* PtCo<sub>5</sub>Fe<sub>3</sub> in #44: EAM (force field) (remark: doubtful: the cell and its end members may not have kept one structure) Co<sub>8</sub>Pt–Fe<sub>8</sub>Pt mixing energy (I4/mmm endmembers as reference) 11.06 meV/atom